Simulation summary

When the etch step (*O)SiF3 + Cl2(g) → *OCl + SiClF3(g) (Cl2 breaking the last Si-O back bond; once the site has reacted with 2 HF) on F-covered amorphous SiO<sub>2</sub> (4.1 F atoms/nm²) (Si site with initial d(Si–F) = 1.56, 1.57, 1.57 Å and d(Si–O) = 1.60 Å, 1.45 nm² supercell) is calculated with transition-state theory on RPBE//r2SCAN+rVV10 (remark: r2SCAN+rVV10 missed its lab check on barriers; a lower path may exist; one patch of a glass that a learned potential made; one site of one small amorphous model; the surface is metastable, as it has a lower form), the log10 r (r in s⁻¹ per free site) from the gas phase at 1 Torr, 25 °C is -52.7, the log10 r (r in s⁻¹ per free site) from the gas phase at 1 Torr, 250 °C is -29.3 and the log10 r (r in s⁻¹ per free site) from the gas phase at 1 Torr, 600 °C is -16.8.